* non-crystalline SiOCN with 11 atom % H (represented by Si$_{40}$O$_{40}$N$_{18}$C$_{10}$H$_{14}$), one H2 molecule, site of lowest insertion energy in one supercell, nearest atom of the unperturbed glass 2.55 Å from its center, tightest contact H–H 2.40 Å: PBE0-D3(BJ) on r2SCAN+rVV10 geometries (remark: not checked against measurements; the glass is a bond-switching model) ΔE$_{sol}$ (free gas → dissolved state, negative if exothermic) -0.17 eV
* hexagonal WC (P-6m2, No. 187), substitutional Si on the W site ($\mathrm{Si_{W}}$): PBEsol on r2SCAN geometries (remark: not checked against measurements) solution energy of Si relative to bulk Si and bulk W 4.16 eV